Calculated properties

| Compound | Symmetry | Method | In 5s orbital occupancy per atom | Occupied In 5s band center relative to the valence band maximum [eV] | In 5p orbital occupancy per atom | Occupied In 5p band center relative to the valence band maximum [eV] | Al 3p orbital occupancy per atom | Occupied Al 3p band center relative to the valence band maximum [eV] |
|---|---|---|---|---|---|---|---|---|
| ordered In0.5Al0.5F3 | R-3, #148 | DFT (r2SCAN) | 0.4 | -4.51 | 0.5 | -2.68 | 0.5 | -2.77 |